Calculated properties

formula; case; theory; remark; result
an O vacancy near the interface of HfO2 on GaN(0001); 0.8 Å into the amorphous HfO2 from interface 1, the Ga face, (0001), of GaN against HfO2, total charge +1, reaction: H in the O vacancy → the vacancy + H on a nearby anion; HISS; "one path at one site in one model; not checked against measurements"; forward energy barrier 2.25 eV
near-interface N dangling bond with mixed back bonds (two Al, one Ga) for SiO₂ on polar-oriented Al₀.₂₅Ga₀.₇₅N; 0.8 Å into the Al0.25Ga0.75N from interface 2, the N face, (000-1), of Al0.25Ga0.75N against SiO2, total charge 0, reaction: N-H + H′2 → N-H′ + HH′; r2SCAN; "one path at one site in one model; not checked against measurements"; "forward energy barrier 1.52 eV; reverse barrier 1.52 eV; total-energy change from initial to final state 0.00 eV"